Computed values

With HSE06, we obtain for Nb substituting for Sn in rock-salt SnTe [Fm-3m] (1 in 16) (remark: doubtful: the moment doesn't fit the electron count, so bands are partly filled on this k-mesh) a calculated gap between filled and empty levels of 0.000 eV, a net spin moment of the cell of 2.749 μB and a largest spin moment on one atom of 2.276 μB.
Calculations on a neutral fluorine vacancy (next to 1 V) in monoclinic Ge2VF8 [C2/m] (supercell of 33 atoms) with DD-RSH-CAM yield a calculated gap between filled and empty levels of 3.075 eV, a net spin moment of the cell of 4 μB and a largest spin moment on one atom of 1.619 μB.